With RPBE, we obtain for a cluster of 5 Mo atoms on the bare NiAl(110) surface (putative global minimum, unreacted with the surface) (remark: the same calculation in r2SCAN+rVV10 missed its lab check) a binding energy per atom against isolated adatoms (positive if bound) of 1.66 eV, an energy to detach one atom as an isolated adatom of 1.28 eV, an energy per atom relative to the bulk metal of 1.59 eV and a binding energy per atom against free atoms (positive if bound) of 4.06 eV.

Calculations on the initial uptake of SiH3(NSi2H6) with no inhibitor on bare W(110) versus amorphous Si3N4 with 4.3 NH2 and 4.3 NH per nm² (precursor at 10 Pa) with transition-state theory on rev-vdW-DF2//r2SCAN+rVV10 (no better than guessing on published processes) (remark: this method missed its lab check on sticking probabilities; first steps on ideal surfaces, not a film's selectivity; one patch of a glass that a learned potential made; the slab has a lower form; this approach missed its lab check on selectivity; uptake on Si3N4 may be too low; uptake on W(110) may be too high) yield a log10 of the uptake rate on W(110) over that on Si3N4 (150 °C) of 9.9, a log10 of the uptake rate on W(110) over that on Si3N4 (250 °C) of 9.0 and a log10 of the uptake rate on W(110) over that on Si3N4 (350 °C) of 8.4.

With r2SCAN with half a core hole, we obtain for an O atom (neighbours Ga at 1.93 Å (which has 4 O), In at 2.08 Å (5 O), In at 2.22 Å (6 O), In at 2.32 Å (6 O); 2.05 Å from the defect) at an O vacancy (charge +2; the missing O was bonded to 4 In; nearest metals In at 2.1 Å, In at 2.2 Å, In at 2.5 Å, In at 2.7 Å and Ga at 3.7 Å) in amorphous In-Ga-O with In:Ga = 1:1 (remark: such values missed their lab check; a learned potential made the glass) a shift of the onset of the O K-edge absorption (relative to the same atom without the defect) of 0.08 eV and a shift of the centroid of the O K-edge absorption (relative to the same atom without the defect) of -0.22 eV.

With ωB97M-V//ωB97X-D3(BJ), we obtain for the gas-phase dissociation MoCl4(PMe3)⁻ → MoCl3(PMe3) + Cl⁻ (remark: not checked against measurements; a ground state's spin is unsure) a dissociation energy at 0 K of 2.53 eV.

Calculations on the reaction SiH4(g) + H* → SiH3* + H2(g) (exchange with a surface group; the molecule's Si atom gives one of its own H atoms to the leaving group, and takes the surface's) at a surface Si atom on H-covered Si(110) (1.25 nm² cell) with RPBE//r2SCAN+rVV10 (remark: not checked against measurements) yield an adsorption energy before reaction (negative if bound) of 0.08 eV, a reaction energy (from the separated reactants to the separated products) of 0.19 eV, a reaction energy (from the separated reactants to the adsorbed products, before desorption) of 0.19 eV and a desorption energy of the gaseous product of 0.00 eV.

Calculations on HfCl4 adsorbed on a full inhibitor layer of butyltrihydroxysilane (bound by Si(nBu)(OH)3 + H* → SiC4H11O2* + H2O; 2.8 per nm²) on amorphous SiO<sub>2</sub> film surface with an areal OH density of 4.1/nm² (in-plane cell area 1.45 nm²) with transition-state theory on HSE06-D3(BJ)//r2SCAN+rVV10 (remark: not checked against measurements; one patch of a glass that a learned potential made; the slab has a lower form; with estimated vibrations) yield a Arrhenius activation energy of molecular desorption (250 °C) of 1.61 eV, a log10 of the rate constant of molecular desorption in s⁻¹ (150 °C) of -1.8, a log10 of the rate constant of molecular desorption in s⁻¹ (250 °C) of 1.9 and a log10 of the rate constant of molecular desorption in s⁻¹ (350 °C) of 4.4.

Calculations on SiGe:B (F-43m, N_B = 3.7×10²⁰ cm⁻³, 1.56% of Ge sites) (atomically ordered alloy, neutral dopants on a regular lattice, r2SCAN cell of the dopant-free crystal, SOC off) with TASK on r2SCAN geometries (remark: not checked against measurements) yield a number of free holes per dopant of 1.

With r2SCAN meta-GGA, we obtain for hcp Zr (30-34)[1-210] symmetric tilt grain boundary (remark: not checked against measurements) a work of cleaving the perfect crystal on the boundary's planes of 3.50 J/m².

With RPBE//r2SCAN+rVV10, we obtain for the reaction C6H13S* + H2O → HexSH + OH* at a full inhibitor layer of hexanethiol (bound by HexSH → C6H13S* + ½ H2; 6.1 per nm²) on bare copper(111) (in-plane cell area 1.48 nm²) (remark: r2SCAN+rVV10 missed its lab check on layers' densities and losses; a higher saddle may lie on the way) a transition-state energy (relative to the separated reactants) of 2.01 eV and a largest barrier from a minimum on the path itself of 0.74 eV.

Calculations on an O atom (bonded to 1 Ga and 3 Zn; 3.66 Å from the defect) at an O vacancy holding one H (charge -1; as H on metal; the missing O was bonded to 2 In, 1 Ga and 1 Zn; nearest metals In at 1.6 Å, In at 2.0 Å, Zn at 2.2 Å, Ga at 3.3 Å and Ga at 3.4 Å) in non-crystalline InGaZnO<sub>4</sub> with r2SCAN meta-GGA (remark: such values missed their lab check; a learned potential made the glass; metals trap two of the electrons, and in HSE06 such forms are almost never as stable as charge +1) yield a quadrupole coupling C_Q of ¹⁷O of -3.62 MHz and a field-gradient asymmetry η of 0.67.

With ωB97M(2)//PBE0-D3(BJ), we obtain for the gas-phase reaction PtF3 → PtF2 + F (remark: not checked against measurements; spin-orbit coupling is treated only roughly) a bond dissociation enthalpy at 298 K of 223.8 kJ/mol.

Calculations on gaseous Y(EtCp)3 (name: tris(ethylcyclopentadienyl)yttrium) with ωB97M-V//ωB97X-D3(BJ) (remark: more diffuse functions might bind the anion more) yield a Y 4d share of the extra electron's orbital in the relaxed anion of 52 %, a C 2p share of the extra electron's orbital in the relaxed anion of 18 %, a Y 5s share of the extra electron's orbital in the relaxed anion of 17 %, a share of the extra electron's orbital in the relaxed anion that lies outside the free atoms' occupied shells of 12 % and a root-mean-square radius of the extra electron's orbital in the relaxed anion of 2.3 Å.

Calculations on a Ga atom (bonded to 6 O; 3.91 Å from the defect) at interstitial H (charge -1; as H on metal; nearest metals In at 1.8 Å, Ga at 1.9 Å, Ga at 3.2 Å, In at 3.3 Å and Ga at 3.7 Å) in amorphous In-Ga-O with In:Ga = 1:2 with r2SCAN meta-GGA (remark: such values missed their lab check; a learned potential made the glass; usually not the lowest form at this charge) yield a quadrupole coupling C_Q of ⁷¹Ga of -20.0 MHz and a field-gradient asymmetry η of 0.74.

With scalar-relativistic PBE0, we obtain for an isolated P⁰–In⁰ atom pair (ΔE = E<sub>pair</sub> − ΣE_atom, lowest electronic state identified) (remark: not checked against measurements) an interaction energy (1.2 Å apart) of 46.97 eV, an interaction energy (1.3 Å apart) of 30.95 eV, an interaction energy (1.4 Å apart) of 20.22 eV, an interaction energy (1.5 Å apart) of 12.90 eV, an interaction energy (1.6 Å apart) of 7.881 eV and an interaction energy (1.8 Å apart) of 2.232 eV.

With GGA-PBEsol, we obtain for anatase TiO2 ((101) film at -3% biaxial strain, space group C2/m) (remark: not checked against measurements) a lowest zone-center optical phonon (24-atom cell, no LO-TO splitting) of 63 cm-1 and a highest zone-center optical phonon (24-atom cell, no LO-TO splitting) of 839 cm-1.

With r2SCAN-D4//PBE0-D3(BJ), we obtain for the gas-phase reaction CoHCl → Co + HCl (remark: not checked against measurements) a reaction enthalpy at 298 K of 217.9 kJ/mol.